DFT results

Within r2SCAN+rVV10, the reaction Si-C + H2 → Si-H + H-C of one molecule with one Si-C bond in organosilicate glass (SiCOH) with CH2 as a quarter of its bridges (modelled as Si32C16O48H32) (at one 1.88 Å bond picked as typical, with the attacked Si bonded to 2 O and 2 C, and the leaving C to 2 H and 2 Si at angles of 107°, 108° and 118° to the bond, with the molecule beside it, before it reacts) (remark: the glass is a bond-switching model) is found to have a separation between the Si under attack and the departing C of 1.88 Å, a distance from the molecule-derived attacking H to the attacked Si site of 3.83 Å, a H···H distance (attacking atom of the molecule to transferred atom) of 0.75 Å and a d(C_leaving–H_transferred) of 3.56 Å.

Hf(OMe)4 adsorbed on bare Cu(111) (coverage 1.14 per nm², intact) was studied in r2SCAN+rVV10 (remark: this method missed its lab check; counts from the monomer, though the vapour can be largely dimers), where its electronic adsorption energy ΔE_ads, exothermic negative equals -1.42 eV.

a regular In-O bond near the boundary between an amorphous SiO2 layer and its amorphous InGaZnO4 underlayer (model 2) (0.4 Å into the amorphous SiO2 from interface 1, total charge 0, reaction: In-O + NH3 → In-NH2 + H-O) was studied in r2SCAN + transition-state theory with a kT/h prefactor (remark: one path at one site in one model; the bonds that change differ from those named; may include a change elsewhere in the stack; not checked against measurements), where its common logarithm of the forward rate coefficient in s⁻¹, with zero-point correction, at 125 °C equals -26.4, its common logarithm of the forward rate coefficient in s⁻¹, with zero-point correction, at 400 °C equals -10.1, its log10 k_−1 (k_−1 in s⁻¹, reverse step, ZPE-corrected) at 125 °C equals 8.1 and its log10 k_−1 (k_−1 in s⁻¹, reverse step, ZPE-corrected) at 400 °C equals 10.3.

Within rev-vdW-DF2, the reaction CH2C(C)O* → CH2CO* + C* on Ru(10-15) is found to have a C–C separation in the transition state of the bond undergoing scission of 2.34 Å, a magnitude of the imaginary vibrational wavenumber at the saddle point, slab kept rigid of 266 1/cm, a q_Bader(ads) at the TS of -1.04 e and a zero-point energy contribution to the forward activation barrier of -0.09 eV.

The reaction O-Sn(NMe2)3* + H2O + H2O → O-Sn(NMe2)2(OH)* + HNMe2 + H2O (co-reactant's ligand exchange; following O-H* + Sn(NMe2)4 → O-Sn(NMe2)3* + HNMe2; the grafted Sn is bonded to one O of the surface) on hydroxylated α-cristobalite SiO2(101) with 4.9 single silanols per nm² (1.63 nm² cell) was studied in r2SCAN+rVV10, where its zero-point energy correction to the activation energy from the adsorbed state equals -0.12 eV, its zero-point energy correction to the transition-state energy relative to the separated reactants equals 0.11 eV, its zero-point correction to the co-adsorption energy of both molecules before reaction equals 0.22 eV and its ΔZPE of reaction (separated reactants → separated products) equals 0.07 eV.

gaseous HfCp(OH)3 (name: (cyclopentadienyl)trihydroxohafnium) was studied in r2SCAN-D4//ωB97X-D3(BJ) (remark: not checked against measurements; the ion is at best metastable), where its AEA equals -0.66 eV and its vertical detachment energy of the anion equals 1.15 eV.

An ordered monolayer of the phosphonic acid C11H23O3P (R-PO(OH)2 → RPO3H* + ½ H2, R = undec-10-enyl) on bare Mo(110) (3.58 molecules per nm², 1 per cell) was studied in optB88-vdW on rev-vdW-DF2 geometries (remark: this kind of calculation missed its lab check; such changes were mostly too negative; noisy by about 0.05 eV), where its ΔΦ equals -1.58 eV.

Within r2SCAN+rVV10, the reaction NH2* + Si(nBu)(OH)3 → C4H11O3Si* + NH3 (Si(nBu)(OH)3 = butyltrihydroxysilane) on amorphous Si3N4 with surface densities of 4.3 NH2 and 4.3 NH per nm² (1.16 nm² cell) (remark: one patch of a glass that a learned potential made; the slab has a lower form) is found to have a Bader partial charge on the reacting Si atom in the transition-state structure of 3.21 e, a Bader partial charge on the reacting N atom in the transition-state structure of -1.43 e, a Bader partial charge on the reacting O atom in the transition-state structure of -1.58 e and a Bader partial charge on the reacting H atom in the transition-state structure of 0.52 e.

The reaction Si-H* + AlMe2(OiPr) → Si-AlMe(OiPr)* + CH4 (ligand exchange on a hydrogen-ended surface) on hydrogen-terminated Si(111) surface with one H atom bonded to each topmost Si (1.15 nm² cell) was studied in HSE06-D3(BJ)//r2SCAN+rVV10 with a CCSD(T) cluster correction (remark: not checked against measurements), where its adsorption energy E_ads of the reactant (negative = exothermic) equals -0.57 eV, its energy of the separated products relative to the separated reactants equals -0.76 eV, its reaction energy from isolated reactants to adsorbed products (before desorption) equals -0.93 eV and its ΔE for desorption of the volatile product equals 0.16 eV.

The 10 O atoms (those within 4 Å of the defect) at an O vacancy (charge +2; the missing O was bonded to 3 In; nearest metals In at 2.0 Å, In at 2.3 Å, In at 2.7 Å, In at 3.2 Å and In at 3.3 Å) in amorphous In-Zn oxide (In:Zn = 5:1) was studied in r²SCAN (remark: not checked against measurements; a learned potential made the glass; without the cell's charged background, about 0.2 eV higher per unit of positive charge), where its average O 1s XPS binding-energy shift (initial-state approximation, referenced to the same atoms without the defect) equals 0.31 eV.

gaseous Mo(iBu)F5 was studied in PBE0-D3(BJ), where its dipole moment μ equals 3.97 D, its highest occupied molecular orbital eigenvalue, ε_HOMO equals -8.68 eV, its calculated HOMO-LUMO energy gap equals 4.28 eV, its zero-point correction equals 354.5 kJ mol⁻¹, its S⦵(298 K) equals 457 J/(mol K) and its strongest IR band position (harmonic) equals 701 1/cm.

The reaction OH(surface) + HF(g) → F(surface) + H2O(g) on reconstructed hydroxylated (0001) surface of hexagonal La2O3 with 0.8 of its OH groups per nm² replaced by fluorine (1.20 nm² cell) was studied in r2SCAN+rVV10 (remark: not checked against measurements), where its cumulative average reaction energy up to this coverage, starting from zero equals -0.93 eV.

Within LDA, B-substituted wurtzite AlN (8.33% cation-site substitution) ((0001) film at +1% biaxial strain, one quasi-random Al44B4N48 cell, single domain) (remark: not checked against measurements) is found to have a stiffness coefficient C11 of 394 GPa, a stiffness coefficient C12 of 133 GPa, a stiffness coefficient C13 of 117 GPa, a stiffness coefficient C33 of 355 GPa and a stiffness coefficient C44 of 125 GPa.

gaseous SiF3(NCO) (name: trifluoro(isocyanato)silane) was studied in ωB97M-V//ωB97X-D3(BJ) (remark: not checked against measurements), where its vertical ionization energy equals 12.43 eV, its adiabatic IE equals 11.86 eV, its AEA equals 0.26 eV and its vertical detachment energy of the anion equals 2.20 eV.

Within B3LYP-D4/C-PCM, the third transition state in the aqueous cleavage of the Si-N bond of Si(NHSiH3)(NH2)2-NHSiH3 (a cluster model of silicon nitride) by F⁻ (3 further explicit waters, etchant at 1 mol/L, associative path; at this point: Si-N breaks) is found to have a r(Si–N_leaving) of 2.519 Å and a magnitude of the imaginary vibrational frequency of 136 1/cm.

Within CCSD(T)//ωB97X-D3(BJ), the gas-phase DEA reaction TaFCl2 + e⁻ → TaCl2⁻ + F (remark: not checked against measurements; a ground state's spin is unsure) is found to have a minimum energy thermochemically required for the reaction at 0 K of 4.80 eV.

gaseous SiH3(OMe) (name: methoxysilane) was studied in ωB97M-V without VV10//ωB97X-D3(BJ) (remark: not checked against measurements), where its mean electronic polarisability at zero frequency equals 6.71 Å³.

An O atom (bonded to 3 In and 1 Zn; 2.83 Å from the defect) at an O vacancy holding one H (charge +1; as H on metal; the missing O was bonded to 2 In, 1 Ga and 1 Zn; nearest metals In at 2.0 Å, In at 2.2 Å, Zn at 2.5 Å, Ga at 2.8 Å and Zn at 3.6 Å) in a-InGaZnO (In:Ga:Zn = 5:1:3) was studied in r²SCAN (remark: not checked against measurements; a learned potential made the glass; the structure isn't a minimum in HSE06; without the cell's charged background, about 0.2 eV higher per unit of positive charge; with the core hole its sign may differ), where its O 1s XPS binding energy shift (initial-state approximation) referenced to the mean of all O sites in the defect-free film equals 0.10 eV and its initial-state O 1s core-level shift (CLS) from the same atom's binding energy in the pristine structure equals 0.11 eV.

Within GGA-PBEsol, polar orthorhombic (Pca21) ZrO2 ((101) film at -2% biaxial strain, single domain, axis 1 the long one and 3 along the polarization as counted from fluorite) (remark: not checked against measurements) is found to have an e33 of -1.91 C m⁻², an e31 of -1.41 C m⁻², an e32 of -2.23 C m⁻², an e15 of -0.24 C m⁻² and an e24 of 0.74 C m⁻².

Within LC-ωPBE-D3(BJ)/SMD//B3LYP-D4 with no outer waters, the aqueous conversion of [Mn(HO2)2(H2O2)(OH)(H2O)2] (octahedral, quintet, ligand bound by 2 O and 1 OH, protonated at O ×3 and coordinated O) to [Mn(HO2)3(H2O)2] (square pyramidal, quintet, ligand bound by 3 O, protonated at O ×3) (balanced by liquid water; ligand, in any protonation state: peroxide) (remark: not checked against measurements) is found to have a Gibbs energy change under standard-state conditions at 25 °C of -10.0 kJ mol⁻¹.

Within r²SCAN, interstitial Zn in Dy2O3 in Ia-3 (remark: the spin is unsure; a lower state may be missing; 4f moments left out) is found to have a no. of unpaired electrons for defect charge +2 of 0.0, a no. of unpaired electrons for defect charge 0 of 0.0, a no. of unpaired electrons for defect charge -1 of 1, a no. of unpaired electrons for defect charge -2 of 0.0 and a local magnetic moment on the Zn atom in charge state -1, within its PAW sphere of 0.16 μB.

Within LAK on r2SCAN geometries, an O atom (bonded to 2 In and 2 Zn at 2.02 to 2.16 Å) in amorphous form of InGaZnO4 (defect-free, quenched sample 4) (remark: such values missed their lab check; a learned potential made the glass; the sign means little, as η is near 1) is found to have a ¹⁷O QCC (C_Q) of 1.53 MHz.

wurtzite GaN with Mg on 12.5% of the cation sites and compensating vacancies on 4.17% of the N sites (stress-free, one quasi-random Ga42Mg6N46 cell) was studied in r²SCAN (remark: the same calculation in r2SCAN+rVV10 missed its lab check), where its εxx^∞ (x ⊥ c) equals 5.73 and its ε∞ parallel to c equals 5.84.

the gas-phase reaction CH3NHCH2CH2N(CH3)CH3 → CH3N(CH3)CH2CH2NCH2 + H2 was studied in PBE0-D3(BJ), where its modulus of the imaginary harmonic frequency of the transition structure equals 1178 1/cm, its TS C···H distance (bond cleavage) equals 1.563 Å, its TS N···H distance (bond cleavage) equals 2.295 Å and its length of the forming H-H bond at the TS equals 1.122 Å.